Computed values

ordered Ta₀.₅Nb₀.₅N (space group P6̄), under uniaxial strain of +3% in the [0001] direction, other dimensions fixed; GGA-PBEsol; mean distance to the nearest neighbour 2.083 Å; shortest distance from Nb to its first shell of neighbours 2.184 Å; longest distance from Nb to its first shell of neighbours 2.191 Å
defect chalcopyrite cadmium gallium selenide (space group I4̄), under biaxial strain of -1.5% in the (001) plane, other dimensions fixed; GGA-PBE; mean distance to the nearest neighbour 2.477 Å; shortest distance from Cd to its first shell of neighbours 2.666 Å; longest distance from Cd to its first shell of neighbours 2.666 Å